crystal  space group  experiment  functional  result
CsCd<sub>4</sub>P<sub>3</sub>  P4/mmm, No. 123  -  DFT-HSE06  calculated E<sub>g</sub> 1.20 eV
MgFeTi<sub>4</sub>O<sub>10</sub>  Amm2, No. 38  Mg0.5Fe0.5Ti2O5 (alloy, pseudobrookite, Cmcm): density 3.904 g/cm³ (X-ray)  r2SCAN+U  calculated density 3.89 g/cm^3; energy relative to the most stable decomposition products 1 meV/atom